First-principles data

Crystal	Symmetry	Method	net magnetic moment μ [μB/atom]
FeZnGaGe	P4_2nm, No. 102	r2SCAN	0.00
Ge3Te2	P-3m1, No. 164	r2SCAN+rVV10	0.00